Calculated properties

Formula  Symmetry  Case  lab value  Functional  Remark  Result
marcasite-type ruthenium diarsenide  -  -  -  WC  -  m_h* (harmonic average over directions) 0.284 m_0
HfSnO4  P-3m1  -  -  DFT (PBE)  -  m_h* (harmonic average over directions) 1.719 m_0
LaScBr4Cl2  Pm  uniaxially strained by +0.75% along [001]  -  DFT-LDA  doubtful  m_h* (harmonic average over directions) 2.370 m_0
Ag3CuI4  P-43m  +2.4% biaxial strain in the (110) plane, other dimensions held  -  DFT (PBE)  -  m_h* (harmonic average over directions) 0.520 m_0; strain energy E_s 7.261 meV per atom; direction-averaged in-plane stress σ_ip (positive for tension) 1.376 GPa
H12CrN4Cl2I  C2/m  -  -  LAK  -  m_h* (harmonic average over directions) 3.383 m_0; maximum spin magnetic moment on a single atom 2.931 μ_B
Sr3AsSb  Pm-3m  under an applied pressure of 2 GPa  -  revTPSS  -  m_h* (harmonic average over directions) 0.110 m_0
CsTlFBr  P4mm  -  -  r2SCAN meta-GGA  doubtful  m_h* (harmonic average over directions) 0.641 m_0
GeSnS2  Pma2  -  -  vdW-DF-cx  -  m_h* (harmonic average over directions) 0.223 m_0
ordered Hg0.2Zn0.8S  I-4m2  -  -  DFT (PBE)  -  m_h* (harmonic average over directions) 0.335 m_0
As2S3  C2/m  on the lattice of As2Se3  -  PBE+rVV10L  -  m_h* (harmonic average over directions) 0.571 m_0
Li2VNbO6  R3  using the Li2TaNbO6 cell parameters  -  DFT (PBE)  -  m_h* (harmonic average over directions) 2.401 m_0
Mg3Zn5S4Se4  Pm  uniaxially strained by +0.75% along [010]  -  DFT (PBEsol)  -  m_h* (harmonic average over directions) 0.391 m_0; strain energy E_s 0.227 meV per atom; applied uniaxial stress (σ > 0 for tension) 0.500 GPa
Sc2InAl2N5  Immm  uniaxially strained by +3% along [100]  -  DFT (PBE)  -  m_h* (harmonic average over directions) 0.585 m_0
Sn2Ge2SSe3  Pm  [001]–[100] shear strain: +0.75%  -  rVV10  -  m_h* (harmonic average over directions) 0.706 m_0; strain energy E_s 0.064 meV per atom; shearing stress (τ) 0.103 GPa
Sr3Si2Sb4  C2/c  -  -  r2SCAN meta-GGA  -  m_h* (harmonic average over directions) 0.327 m_0
ZnPb3O4  P4mm  -  -  revPBE+D3(BJ)  -  m_h* (harmonic average over directions) 2.393 m_0
LaSb5O12  R-3m  biaxial ε_∥ = +1.2%, (0001) plane  -  DFT (PBEsol)  doubtful  m_h* (harmonic average over directions) 1.997 m_0
ordered Ge1.5Si1.5N4  P-6  biaxial ε_∥ = -1%, (0001) plane  -  LAK  doubtful  m_h* (harmonic average over directions) 1.500 m_0
WMoS2Se2  P-6m2  uniaxially strained by +1.5% along [1-100]  -  GFN1-xTB (tight binding)  -  m_h* (harmonic average over directions) 1.024 m_0; strain energy E_s 1.952 meV per atom; applied uniaxial stress (σ > 0 for tension) 2.256 GPa
In6CrO12  R-3  -  -  SCAN  -  m_h* (harmonic average over directions) 5.700 m_0
Zn4TeSe3  R3m  -  -  DFT (PBEsol)  -  m_h* (harmonic average over directions) 0.224 m_0; G_Hill 27.30 GPa; polycrystalline Young's modulus (Hill) 71.15 GPa; elastic constant C11 102.8 GPa; elastic constant C12 41.30 GPa
yttrium zirconate  Fd-3m  -  -  r2SCAN+rVV10  doubtful  m_h* (harmonic average over directions) 1.242 m_0
Zn2SnGeO6  C2/m  uniaxially strained by -2% along [001]  -  r2SCAN meta-GGA  doubtful  m_h* (harmonic average over directions) 1.449 m_0
BaAl2SnO6  R32  -  -  DFT (PBE)  -  m_h* (harmonic average over directions) 1.209 m_0
tungsten triselenide  P4/ncc  -  -  GFN1-xTB (tight binding)  doubtful: it relaxed to a cell whose proportions differ from the given one's by over 8%  m_h* (harmonic average over directions) 1.040 m_0
AlBN2  Pmm2  under an applied pressure of 4 GPa  -  r2SCAN+D3(BJ)  doubtful  m_h* (harmonic average over directions) 1.097 m_0
ZnIn2S4  Aem2  -  -  r2SCAN meta-GGA  doubtful  m_h* (harmonic average over directions) 0.636 m_0
39R-SiC  R3m  -  SiC (6H, P63mc): hole mass = 1 m_e  GFN1-xTB (tight binding)  -  m_h* (harmonic average over directions) 0.932 m_0
Ag2TaNbO6  R3  +1.2% biaxial strain in the (0001) plane  -  DFT (PBEsol)  -  m_h* (harmonic average over directions) 2.026 m_0; strain energy E_s 2.296 meV per atom; direction-averaged in-plane stress σ_ip (positive for tension) 2.738 GPa
RbAu3S2  C2/m  -2.25% uniaxial strain along [010], other dimensions held  -  DFT (PBE)  doubtful  m_h* (harmonic average over directions) 0.370 m_0
LiAuTe  Fddd  -  -  DFT (PBE)  -  m_h* (harmonic average over directions) 0.585 m_0; G_Hill 4.43 GPa; polycrystalline Young's modulus (Hill) 12.50 GPa; isotropic Poisson ratio (VRH) 0.409; polycrystalline longitudinal elastic wave velocity v_l 2.062 km/s
BaO6BrCl  Cc  biaxial ε_∥ = +2.4%, (010) plane  -  DFT (PBEsol)  doubtful  m_h* (harmonic average over directions) 6.830 m_0